Calculated properties

InGaZnO4 with an amorphous structure, In atom (bonded to 6 O at 2.05 to 2.34 Å), non-defective cell, melt-quench realization 5 / HSE06 on r2SCAN geometries (remark: such values missed their lab check, which had only other elements; a learned potential made the glass; the sign means little, as η is near 1) / quadrupole coupling C_Q of ¹¹⁵In: -283 MHz
amorphous mixed oxide of indium, gallium and zinc in the atomic proportions 5:1:3, In atom (bonded to 5 O; to 6 O without the defect; 2.56 Å from the defect) at an O vacancy holding two H (charge +2; as one H on metal and a hydroxyl; the missing O was bonded to 3 In and 1 Zn; nearest metals In at 2.0 Å, In at 2.5 Å, In at 2.6 Å, Zn at 2.6 Å and In at 3.6 Å) / LAK on r2SCAN geometries (remark: such values missed their lab check, which had only other elements; a learned potential made the glass) / quadrupole coupling C_Q of ¹¹⁵In: -94 MHz
amorphous mixed oxide of indium, gallium and zinc in the atomic proportions 4:1:1, In atom (bonded to 5 O; to 6 O without the defect; 2.83 Å from the defect) at an O vacancy holding one H (charge +1; as H on metal; the missing O was bonded to 3 In and 1 Ga; nearest metals In at 2.2 Å, In at 2.3 Å, Zn at 2.8 Å, In at 2.8 Å and Ga at 3.3 Å) / LAK on r2SCAN geometries (remark: such values missed their lab check, which had only other elements; a learned potential made the glass) / quadrupole coupling C_Q of ¹¹⁵In: 135 MHz
amorphous mixed oxide of indium, gallium and zinc in the atomic proportions 3:1:1, In atom (bonded to 6 O; 3.43 Å from the defect) at an O vacancy (charge +2; the missing O was bonded to 3 In; nearest metals In at 2.2 Å, In at 2.2 Å, In at 2.7 Å, In at 3.4 Å and In at 3.6 Å) / HSE06 on r2SCAN geometries (remark: such values missed their lab check, which had only other elements; a learned potential made the glass; includes a lasting rearrangement of the glass) / quadrupole coupling C_Q of ¹¹⁵In: 177 MHz
amorphous In-Ga-Zn oxide (In:Ga:Zn = 5:1:6), In atom (bonded to 6 O; 2.72 Å from the defect) at interstitial H (charge -1; as a hydroxyl; nearest metals Zn at 2.4 Å, Zn at 2.5 Å, In at 2.7 Å, Zn at 2.9 Å and Zn at 3.3 Å) / DFT (r2SCAN) (remark: such values missed their lab check, which had only other elements; a learned potential made the glass; it may ionize in a larger cell; metals trap two of the electrons, and in HSE06 such forms are almost never as stable as charge +1) / quadrupole coupling C_Q of ¹¹⁵In: -143 MHz / field-gradient asymmetry η: 0.38
In2O3 with an amorphous structure, In atom (neighbours O at 2.08, 2.09, 2.12, 2.20 and 2.46 Å; nearest metal In at 3.26 Å; 3.09 Å from the defect) at interstitial H (charge +1; as a hydroxyl; nearest metals In at 2.9 Å, In at 2.9 Å, In at 2.9 Å, In at 3.1 Å and In at 3.1 Å) / DFT (r2SCAN) (remark: such values missed their lab check, which had only other elements; a learned potential made the glass) / quadrupole coupling C_Q of ¹¹⁵In: 202 MHz / field-gradient asymmetry η: 0.26
amorphous mixed oxide of indium, gallium and zinc in the atomic proportions 10:1:1, In atom (bonded to 6 O; 3.52 Å from the defect) at an O vacancy (charge 0; the missing O was bonded to 3 In; nearest metals In at 1.9 Å, In at 2.0 Å, In at 2.3 Å, In at 3.5 Å and In at 3.8 Å) / HSE06 on r2SCAN geometries (remark: such values missed their lab check, which had only other elements; a learned potential made the glass; it may ionize in a larger cell) / quadrupole coupling C_Q of ¹¹⁵In: -68 MHz
amorphous In-Ga-Zn oxide (In:Ga:Zn = 1:1:4), In atom (bonded to 5 O; to 6 O without the defect; 2.44 Å from the defect) at an O vacancy (charge +2; the missing O was bonded to 1 In and 3 Zn; nearest metals Zn at 2.0 Å, Zn at 2.3 Å, In at 2.4 Å, Zn at 2.6 Å and Zn at 3.3 Å) / DFT (r2SCAN) (remark: such values missed their lab check, which had only other elements; a learned potential made the glass) / quadrupole coupling C_Q of ¹¹⁵In: -385 MHz / field-gradient asymmetry η: 0.56
amorphous In-Zn oxide (In:Zn = 1:3), In atom (bonded to 5 O; 3.26 Å from the defect) at interstitial H (charge +1; as a hydroxyl; nearest metals Zn at 2.4 Å, Zn at 2.4 Å, Zn at 2.5 Å, Zn at 2.9 Å and Zn at 2.9 Å) / LAK on r2SCAN geometries (remark: such values missed their lab check, which had only other elements; a learned potential made the glass) / quadrupole coupling C_Q of ¹¹⁵In: 240 MHz
amorphous oxide of In and Ga in the atomic ratio 3:1, In atom (bonded to 6 O at 2.03 to 2.33 Å), non-defective cell, melt-quench realization 1 / LAK on r2SCAN geometries (remark: such values missed their lab check, which had only other elements; a learned potential made the glass) / quadrupole coupling C_Q of ¹¹⁵In: 197 MHz
amorphous In-Zn oxide (In:Zn = 1:5), In atom (bonded to 5 O; 2.66 Å from the defect) at an O vacancy holding two H (charge +2; as one H on metal and a hydroxyl; the missing O was bonded to 3 In; nearest metals In at 2.1 Å, In at 2.2 Å, In at 2.9 Å, Zn at 3.5 Å and In at 3.6 Å) / DFT (r2SCAN) (remark: such values missed their lab check, which had only other elements; a learned potential made the glass) / quadrupole coupling C_Q of ¹¹⁵In: -279 MHz / field-gradient asymmetry η: 0.63
amorphous In-Zn oxide (In:Zn = 1:1), In atom (bonded to 6 O; 3.18 Å from the defect) at an O vacancy holding two H (charge +2; as one H on metal and a hydroxyl; the missing O was bonded to 2 In and 1 Zn; nearest metals Zn at 1.9 Å, In at 2.0 Å, In at 2.3 Å, In at 3.2 Å and In at 3.4 Å) / HSE06 on r2SCAN geometries (remark: such values missed their lab check, which had only other elements; a learned potential made the glass) / quadrupole coupling C_Q of ¹¹⁵In: -283 MHz